Simulation summary

Q: What does PBEsol give for the band of the symmetric C-H stretch of CH3 bonded to Si (3 modes per cell) at the reacting site before the step O-SiMe3* + AlMe3 → O-AlMe2* + SiMe4 (earlier: SiMe3(NMe2) binds at O-H and loses NMe2 as HNMe2) on hydroxylated α-Al2O3(0001) surface with 15.3 bridging OH groups per nm² (1.4 nm² cell)?
A: The mean length of the stretching bonds is 1.105 Å.

Q: What does LAK on r²SCAN geometries give for P-4m2 GaAlAs2 with 6.8×10²⁰ Si atoms/cm³ occupying 6.25% of the Al positions (ordered alloy, periodic array of neutral dopants, at the undoped r2SCAN lattice, no spin-orbit coupling) (remark: not checked against measurements)?
A: The band velocity relative to the undoped band's (corrected for the array's band folding, at the Fermi surface) is 0.96, the spectral weight kept by the unfolded band (at the Fermi surface) is 93 %, the share of the band on Si (at the Fermi surface) is 4.2 % and the share of the band on the replaced atom before doping (at the Fermi surface) is 1.0 %.

Q: What does transition-state theory with Eckart tunneling on ωB97M-V//ωB97X-D3(BJ) (ωB97X-V for some structures) give for the protonolysis reaction ReCl5(g) + HI(g) → ReCl4I(g) + HCl(g) (remark: this method missed its lab check on rates; strong spin-orbit coupling is left out)?
A: The log10 of the reaction probability per collision (100 °C, high-pressure limit) is -7.3, the log10 of the reaction probability per collision (200 °C, high-pressure limit) is -6.6, the log10 of the reaction probability per collision (300 °C, high-pressure limit) is -6.0 and the log10 of the reaction probability per collision (400 °C, high-pressure limit) is -5.6.

Task: estimate the rev-vdW-DF2 result for further Al atom added to Rh(211) with an existing Al coverage of 5.6 atoms nm⁻² (1.78 nm² cell) (remark: this method missed its lab check on clean surfaces).
Answer: formation energy (against Al(s)) -1.40 eV

Q: What does PBEsol give for In_5 on a bare (110)-oriented rutile TiO2 substrate (lowest form found, unreacted with the surface) (remark: the same calculation in r2SCAN+rVV10 missed its lab check; a larger cell may hold a lower, longer shape; depends on the slab's thickness)?
A: The binding energy per atom against isolated adatoms (positive if bound) is -0.41 eV, the energy to detach one atom as an isolated adatom is -0.59 eV, the binding energy per atom against free atoms (positive if bound) is 2.27 eV and the energy to split into adsorbed clusters of 3 and 2 atoms is -0.82 eV.

Task: estimate the r²SCAN + T-matrix result for Na on Sn's site in rutile SnO2 in P42/mnm (charge -3) (remark: not checked against measurements; the defect's scattering is probably a little low; a charged defect's resonance can depend on the cell's size; the change in the bonds probably reaches beyond the atoms calculated).
Answer: lowest resonant phonon-scattering frequency (sharp or broad, from the scattering phase shifts) 3.0 THz

Task: estimate the PBE0-D3(BJ)//ωB97X-D3(BJ) result for the product complex for the gas-phase protonolysis reaction HfH3(CH3O) + H2 → HfH4 + CH3OH (singlet) (remark: not checked against measurements).
Answer: enthalpy at 298 K relative to the separated reactants 134.8 kJ/mol

Task: estimate the result of a mean-field microkinetic model on rev-vdW-DF2 (worse than guessing on published processes) for thermal ALD of NiAl on Al/Ni-terminated NiAl(110) from Ni(iPr-amd)2, then Al(N(CH3)2)3, then H2 (doses: 10 Pa for 2 s then 100 Pa for 10 s then 100 Pa for 10 s, with 5 s purges, iPr-amd: N,N'-diisopropylacetamidinate) (remark: this model missed its lab check; the precursor already loosens a ligand as it lands; the model has no sink for the precursor's carbon, so any that stays limits growth; no growth of NiAl, with solid AlN favoured; that may be false, as this functional puts deposition too far uphill).
Answer: net Al growth per cycle (100 °C) 0.00 atoms/nm² and net Ni growth per cycle (100 °C) 0.00 atoms/nm²

Q: What does PW6B95-D3(BJ)//ωB97X-D3(BJ) give for the exchange reaction WHF5(g) + SiH4(g) → WH2F4(g) + SiH3F(g) (remark: not checked against measurements)?
A: The activation enthalpy at 298 K (from separated reactants, singlet path) is 18.5 kJ/mol.

Task: estimate the PBEsol ΔSCF on HSE06 geometries result for an O atom (bonded to 2 Si at 1.60 to 1.71 Å with an angle of 140°; 3.0 Å from the defect's centre; 1.8 Å into the amorphous SiO2 from the interface) at interstitial O (charge -1; spin moment 1 μB; 4.1 Å into the amorphous SiO2 from the interface) in a stack of SiO2/Si(001) (biaxial strain: 1.5%, compressive) (remark: atoms' shifts narrowly missed their lab check; one small model of the interface; includes a wider rearrangement of the stack; atoms move off their sites; a lower structure may be missing).
Answer: final-state (screening) part of the O 1s shift (relative to the mean line inside the amorphous SiO2 without the defect) -1.02 eV

Q: What does PBE0-D3(BJ)/SMD//B3LYP-D4 give for Hf-O bond breaking by H2O in the water-solvated HfF3-OHf(OH)3 cluster model of HfO2 (3 further explicit waters, in pure water, hydrolysis) (remark: this method missed its lab check; the metal has fewer neighbors than in many solids, so may react far more easily than its film; the metal may hold too few waters; ωB97M-V's barriers on metals are below measured ones; forms with a further bridge, which can be much lower, were left out)?
A: The Gibbs energy barrier at 25 °C (largest rise from the reactants or any minimum reached first) is 58.0 kJ/mol and the log10 of the Eyring rate per bond in s⁻¹ (25 °C, in pure water) is 2.6.

Task: estimate the rev-vdW-DF2 result for SiClF2* → SiClF* + F* on Co/Si-terminated CoSi2(110) (remark: this method missed its lab check).
Answer: activation barrier from the adsorbed reactant 0.49 eV

Q: What does HSE06 (relaxed in HSE06) give for O vacancy in amorphous In–Ta–O with a cation ratio In:Ta of 5:1 (mean over sites) (remark: a learned potential made the glass; probably too shallow; leaves out levels buried in the valence band, so may be too shallow; some of its traps are shallow in r2SCAN, and may ionise in a larger cell)?
A: The filled Kohn-Sham defect level relative to the conduction band minimum (charge 0) is -1.38 eV.

Q: What does HSE06 on r²SCAN geometries give for an O atom (bonded to 4 In at 2.14 to 2.38 Å) in amorphous indium gallium zinc oxide with an atomic ratio of In:Ga:Zn = 5:1:3 (defect-free, quenched sample 5) (remark: such values missed their lab check; a learned potential made the glass)?
A: The quadrupole coupling C_Q of ¹⁷O is 1.61 MHz.

Q: What does ωB97X-D3(BJ) give for the complex of SiHCl(CH3)2 with Al(CH3)2Cl formed when SiHCl2CH3 and Al(CH3)3 exchange ligands in the gas phase (singlet)?
A: The Si-Cl distance (bond that the reaction breaks) is 3.77 Å, the Si-Cl Mayer bond order (bond that the reaction breaks) is 0.00, the Al-C distance (bond that the reaction breaks) is 3.92 Å, the Al-C Mayer bond order (bond that the reaction breaks) is 0.00, the Si-C distance (bond that the reaction forms) is 1.85 Å and the Si-C Mayer bond order (bond that the reaction forms) is 1.17.

Q: What does r²SCAN+rVV10 give for initially bare GaN(10-10) with 2.0 N per nm² removed and 3 F put in place of each (0.99 nm² cell) (remark: from a provisional projection)?
A: The mean ICOHP of the intact back bonds to N before the modification (surface Ga bonded to 1 F of the added atoms) is -5.96 eV and the mean ICOHP of the intact back bonds to N after the modification (surface Ga bonded to 1 F of the added atoms) is -5.74 eV.

Q: What does harmonic transition-state theory on rev-vdW-DF2 give for the reaction ZrBr* + H* → Zr* + HBr* on Si-terminated ZrSi2(021) (axes c < a < b) (remark: this method missed its lab check on barriers; the path's real top is probably higher; probably too high; only an estimate, as no saddle converged)?
A: The log10 of the forward rate constant in s⁻¹ (200 °C, per site at unit coverages) is -14.3, the log10 of the forward rate constant in s⁻¹ (300 °C, per site at unit coverages) is -9.3 and the log10 of the forward rate constant in s⁻¹ (400 °C, per site at unit coverages) is -5.8.

Q: What does PBEsol give for the perovskite polymorph of BiAlO3 (stress-free, space group R3c, pseudocubic axes a ≤ b ≤ c) (remark: the same calculation in r2SCAN+rVV10 missed its lab check; the cell is polar, so this may be a frozen ferroelectric's response)?
A: The soft-mode share of the ionic permittivity along b is 0.26 and the soft-mode share of the ionic permittivity along c is 0.26.

Task: estimate the r²SCAN+rVV10 result for SOCl2 on Si(111) terminated by one H atom per surface Si atom (coverage 0.87 per nm², reacted: split into SOCl (on Si) and Cl (on Si), 1 S-Cl bond opened) (remark: not checked against measurements; other products may be lower).
Answer: reactive adsorption energy from the gas (negative if exothermic) -0.85 eV

Task: estimate the optB88-vdW//rev-vdW-DF2 result for RhCl* on Al/Rh-terminated RhAl(110) precovered with 4.0 Cl*/nm² (1.01 nm² cell) (remark: the same calculation in rev-vdW-DF2 missed its lab check on clean surfaces).
Answer: formation energy (against Rh(s), HCl(g) and H2(g)) -0.17 eV and change in adsorption energy from the clean surface (positive if weaker) 0.11 eV

Task: estimate the ωB97X-D3(BJ) result for gaseous RhH(C2H4)2(acac)(CH3) (acac: acetylacetonate) (remark: a species has a lower, rearranged form).
Answer: dipole moment 1.68 D

Task: estimate the HSE06 (partly with r²SCAN force constants) + T-matrix and Boltzmann transport result for Co(In) in bixbyite indium oxide in Ia-3 (S6-symmetric In site, charge +1, 1 unpaired electron, no free-carrier scattering, 1e20 defects/cm³) (remark: the same calculation in r2SCAN missed its lab check on dopants that give free carriers; the defect's scattering is probably a little low; leaves out scattering by the defect's spin or reorientation; the change in the bonds probably reaches beyond the atoms calculated).
Answer: lattice thermal conductivity at 300 K (with only the defect's force-constant change) 12.1 W/(m K)

Q: What does r²SCAN on HSE06 geometries give for Sc on Hf's site next to interstitial Cu in monoclinic HfO2 in P21/c (charge -1, spin 1/2, about C1 symmetry) (remark: this charge is never the stable one)?
A: The net spin on all the Cu atoms is 0.26 electrons, the net spin on all the Hf atoms is 0.37 electrons, the net spin on all the O atoms is 0.36 electrons and the net spin on all the Sc atoms is 0.01 electrons.

Task: estimate the LAK with a full core hole on r²SCAN geometries result for an O atom (neighbours Ga at 1.83 Å (which has 4 O), Ga at 1.87 Å (5 O), Ga at 1.97 Å (6 O)) in amorphous indium gallium zinc oxide with an atomic ratio of In:Ga:Zn = 1:4:1 (defect-free, quenched sample 2, 1 eV broadening, energy scale calibrated to ZnO's measured peak) (remark: such values missed their lab check; a learned potential made the glass).
Answer: onset of the O K-edge absorption (where the cross-section reaches 0.25 Mb) 532.87 eV, centroid of the O K-edge absorption (over 528 to 548 eV) 539.06 eV, peak energy of the O K-edge absorption (1st of 4 peaks) 534.4 eV, peak energy of the O K-edge absorption (2nd of 4 peaks) 537.7 eV, peak energy of the O K-edge absorption (3rd of 4 peaks) 540.4 eV and peak energy of the O K-edge absorption (4th of 4 peaks) 544.5 eV

Q: What does r²SCAN+rVV10 on r²SCAN geometries give for amorphous As2Se3 with one added Rh atom (charge +3, Fermi level at mid-gap, mean over cells' lowest sites) (remark: not checked against measurements; a learned potential made the glass; the guest binds to a flaw of the glass in some cells)?
A: The solution energy (against bulk Rh) is 1.00 eV and the solution energy (against a free Rh atom) is -4.78 eV.

Task: estimate the r²SCAN+rVV10 result for the reaction O-H* + O-Sb(NMe2)2* → (O)2Sb(NMe2)* + HNMe2 (later ligand exchange; following O-H* + Sb(NMe2)3 → O-Sb(NMe2)2* + HNMe2; the grafted Sb is bonded to one O of the surface) on amorphous SiO2 with 4.1 OH per nm² (1.45 nm² cell) (remark: not checked against measurements; may be largely strain; one patch of a glass that a learned potential made).
Answer: reaction energy (to the separated products) 0.82 eV, reaction energy (to the adsorbed products, before desorption) -0.02 eV and desorption energy of the gaseous product 0.85 eV

Task: estimate the PBEsol result for Ru substituting for Si at the (113) twin boundary in C54 TiSi2 (1.4 solute atoms per nm², with a the shortest axis and c the longest) (remark: not checked against measurements).
Answer: segregation energy from the same sort of site in bulk TiSi2 (negative if bound) (most stable site) -2.25 eV

Q: What does r2SCAN give for a Ga atom (bonded to 4 O at 1.79 to 1.89 Å) (the lower in coupling of 2 such) in amorphous In-Ga oxide (In:Ga = 1:1) (defect-free, quenched sample 5) (remark: such values missed their lab check; a learned potential made the glass)?
A: The quadrupole coupling C_Q of ⁷¹Ga is -20.7 MHz and the field-gradient asymmetry η is 0.56.

Task: estimate the TASK on r²SCAN+rVV10 geometries result for an orthorhombic (Pca2_1) ZrO2(001) ferroelectric capacitor with W(110) electrodes at zero bias (8 cation planes thick, bcc W strained to fit the film, abrupt single-domain model, polarization counted from cubic fluorite, with 1/2 N added for each outermost cation at its top interface, polarized toward the top interface) (remark: not checked against measurements).
Answer: out-of-plane electric field in the film (negative if it opposes the polarization) -0.5 MV/cm

Task: estimate the CCSD(T)//ωB97X-D3(BJ) result for the gas-phase dissociative electron attachment e⁻ + BCl2(StBu) → BCl(StBu)⁻ + Cl (remark: not checked against measurements).
Answer: thermochemical threshold energy at 0 K 3.77 eV

Q: What does B3LYP-D4/C-PCM give for the intermediate in the aqueous oxidation of the Si-Si bond of Si(OH)3-Si(GeH3)3 (a cluster model of SiGe) by HO2⁻ (3 further explicit waters, etchant at 1 mol/L, multistep oxidation; at this point: adduct)?
A: The Si-Si distance (bond to the leaving group) is 2.386 Å.

Task: estimate the HSE06 ΔSCF result for a Hf atom (bonded to 5 O at 1.98 to 2.17 Å and 1 F at 2.72 Å; bonded to the added F; 0.9 Å into the amorphous HfO2 from the interface) at an O vacancy with added F (charge +1; 0.9 Å into the amorphous InGaZnO4 from the interface) in a stack of a-HfO2/a-InGaZnO4 stack (remark: atoms' shifts narrowly missed their lab check; one small model of the interface; includes a wider rearrangement of the stack; the frozen core made Hf's shifts 21% too large in test molecules).
Answer: core-level Hf 4f binding-energy shift (relative to the mean line inside the amorphous HfO2 without the defect) 0.26 eV